{"formula": "shorted FeCAP made of (001)-oriented Pca21 Hf0.5Zr0.5O2 and (111)-oriented, titanium-terminated TiN electrodes", "case": "8 cation planes thick, ordered alloy, rock-salt TiN strained to fit the film, abrupt single-domain model, polarization counted from cubic fluorite, polarized from bottom to top, with one added O atom between cation planes 6 and 7 from the bottom, one per 79 Å², neutral cell", "xc": "r2SCAN+rVV10", "remark": "not checked against measurements; the film became distorted at an interface", "energy to add one O relative to O2 at 0 K, uncorrected [eV]": -4.93, "Bader electron transfer from the defect to the bottom electrode atoms": -0.03, "defect-to-top-electrode electron transfer (Bader, electrode atoms only)": 0.03, "Bader charge of the added O [e]": -1.29}
{"formula": "a shorted capacitor of polar (Pca21) Hf0.5Zr0.5O2 (001) between Mo(110) electrodes", "case": "8 cation planes thick, ordered alloy, bcc Mo strained to fit the film, abrupt single-domain model, polarization counted from cubic fluorite, polarized from bottom to top, with one added O atom in the bottom electrode, one per 79 Å², neutral cell", "xc": "PBEsol on r2SCAN+rVV10 geometries", "remark": "not checked against measurements", "energy to add one O relative to O2 at 0 K, uncorrected [eV]": -1.87}